{"compound": "single tungsten adatom on the (111) surface of aluminum whose outermost layer is 25 at.% tungsten", "method": "r2SCAN+rVV10", "remark": "the added element's arrangement is assumed", "nearest Al neighbor distance in the transition-state geometry of the most favorable hop [Å]": 2.37, "adatom height at the transition state of the easiest hop, relative to the clean surface's outermost atom [Å]": 1.13, "unsigned Hirshfeld spin moment of the adatom in the transition state for the easiest hop [Bohr magnetons]": 1.24}
{"compound": "single Cl adatom on clean NiAl(110)", "method": "r2SCAN+rVV10", "nearest Al neighbor distance in the transition-state geometry of the most favorable hop [Å]": 2.33, "adatom height at the transition state of the easiest hop, relative to the clean surface's outermost atom [Å]": 1.89, "Bader partial charge at the lowest-barrier hop's transition state [e]": -0.75, "unsigned Hirshfeld spin moment of the adatom in the transition state for the easiest hop [Bohr magnetons]": 0.00}